Compound & Symmetry & Case & Theory & Remark & Result \\
\hline
hydroxylated bixbyite In$_{2}$O$_{3}$(111) surface with a bridging OH density of 3.4 nm⁻² & - & reaction O-GaEt2* + H2O → O-GaEt(OH)* + C2H6 (co-reactant's ligand exchange; following O-H* + GaEt3 → O-GaEt2* + C2H6; the grafted Ga is bonded to one O and one OH of the surface), slab model with a 1.78 nm² lateral cell & ωB97M-V//r2SCAN+rVV10 & r2SCAN+rVV10 missed its lab check on barriers; a higher saddle may lie on the way; the barrier may be largely the molecule's release from another site & activation energy from the adsorbed state 1.49 eV; E$_{TS}$ relative to separated reactants 0.40 eV; reverse barrier from the adsorbed products 1.50 eV \\
Pd in place of one Mo atom 4.6 Å below the Si-terminated hexagonal MoSi2(10-11) surface & - & - & BEEF-vdW on rescaled rev-vdW-DF2 geometries & the same calculation in rev-vdW-DF2 missed its lab check on pure metals & substitutional formation energy E$_{form}$ (Pd supplied by solid palladium, Mo removed to solid molybdenum) 1.52 eV \\
4-atom indium cluster adsorbed on the hydrogen-passivated 4H-SiC(0001) surface (one H per outermost Si) & - & most favorable lying-down configuration & r2SCAN+rVV10 & - & shortest In-In internuclear distance in the cluster 2.96 Å; shortest adsorbate–H(surface) distance 2.32 Å; net Bader charge of the cluster 0.20 e; Hirshfeld-partitioned net spin moment on the supported cluster 0.0 μB; E$_{adh}$ (vs. isolated cluster at its as-adsorbed geometry, positive if bound) 0.75 eV \\
gallium nitride (GaN) & - & Si dopant on a N site (SiN), charge-neutral paramagnetic centers with 1 unpaired electron, N$_{def}$ = 1×10^20 cm^-3 & r2SCAN + T-matrix and Boltzmann transport & this method missed its lab check; leaves out scattering by the defect's spin or reorientation; the change in the bonds probably reaches beyond the atoms calculated & average inverse phonon lifetime due to defects at 1 THz 0.85 ns⁻¹; average inverse phonon lifetime due to defects at 1.5 THz 5.3 ns⁻¹; average inverse phonon lifetime due to defects at 2 THz 23 ns⁻¹; average inverse phonon lifetime due to defects at 3 THz 140 ns⁻¹; average inverse phonon lifetime due to defects at 4 THz 160 ns⁻¹; average inverse phonon lifetime due to defects at 6 THz 82 ns⁻¹ \\
bare Cu$_{2}$O (111) substrate & - & C atom (bonded to H, 2 C and Ru, and to Cu of the surface; one of 2 alike) of intact adsorbed Ru(EtCp)2, coverage 0.81 × 10¹⁴ cm⁻² & r2SCAN on r2SCAN+rVV10 geometries & another termination may be more stable; the surface is metastable, as it has a lower form & ground-state QTAIM charge of C -0.30 e; Bader charge on core-ionised C, counting the hole's positive charge -1.24 e; screening electrons gained by the adsorbate with the core hole (Bader count, which overstates charge transfer) 0.23 \\
cubic yttrium oxide & - & Ge–Ge complex (GeY–GeY), charge +1, spin 1/2, on the Y site with 6 O at a mean 2.28 Å and the Y site with 6 O at a mean 2.28 Å, about C1 symmetry, nucleus: O with 1 Ge at 1.82 Å and 2 Y at 2.26 to 2.32 Å, 1.82 Å from the atom with the most spin & HSE06 & this charge is never the stable one & ¹⁷O A-tensor eigenvalue of smallest magnitude -32.3 MHz; ¹⁷O principal hyperfine coupling constant (middle by magnitude) -32.4 MHz; largest-magnitude principal value of the ¹⁷O hyperfine tensor -78.0 MHz; core spin-polarisation contribution to A$_{iso}$(¹⁷O) 11.8 MHz \\
Zn-doped Ge (Fd-3m, 3.12 at.% substitutional Zn, 1.4×10²¹ cm⁻³) & - & neutral dopants arranged periodically, fixed undoped r2SCAN cell, without spin-orbit interaction, E$_{c}$ evaluated at L & HSE06 on r2SCAN geometries & not checked against measurements & shift with doping of the lowest-lying state of the split conduction band minimum (CBM) 0.085 eV; spectral weight of the lowest level of the split conduction band edge 74 %; ΔE of the second-lowest split CBM level (doped minus undoped) 0.425 eV; fraction of conduction-band-edge spectral weight in the second lowest of the split levels 19 % \\
hydroxylated hexagonal La$_{2}$O$_{3}$(0001) surface with 10.0 OH/nm² & - & band of the symmetric C-H stretch of CH3 bonded to Si (3 modes per cell) at the reacting site after the step O-H* + SiMe3(NMe2) → O-SiMe3* + HNMe2, computational cell 1.2 nm² in area & PBEsol & such values missed their lab check in r2SCAN+rVV10; one of several forms of this termination; the product may have lower forms & intensity-weighted mean harmonic frequency 2929 cm^-1 \\
lanthanum-doped tetragonal Hf$_{0.5}$Zr$_{0.5}$O$_{2}$ (space group P42/nmc) with La on 12.5% of its cation sites and compensating vacancies on 3.12% of its O sites & - & in-plane cell vectors of the polar phase's (111) plane scaled by -2% biaxial strain, own orientation of lowest energy, one special quasi-random Hf$_{14}$Zr$_{14}$La$_{4}$O$_{62}$ cell & r2SCAN+rVV10 & not checked against measurements; the tetragonal cell is distorted, and is tetragonal only on average & computed electronic band gap (counting any defect levels) 4.26 eV \\
Zr adatom on a free-standing 1T-SnS$_{2}$ monolayer with a nearest-neighbour S divacancy across the layer, one vacancy in the top and one in the bottom face & - & - & r2SCAN+rVV10 & not checked against measurements; a trap on the path costs more to leave & activation energy for penetration of the sheet from the site where it lands 1.72 eV \\
MgO & Fm-3m & B on Mg's site next to a vacancy of O, charge +3, atom: O with 1 B at 1.41 Å and 4 Mg at 2.18 to 2.26 Å, 1.4 Å from the defect & r2SCAN & - & O Bader charge q (ground state) -1.67 e; Δq$_{Bader}$(O) relative to the pristine bulk 0.00 e \\
gaseous GeH3Ph & - & name: phenylgermane & binary-encounter-Bethe (BEB) theory on G0W0 levels//ωB97X-D3(BJ) & not checked against measurements & position of the maximum in the electron ionisation cross-section 68 eV \\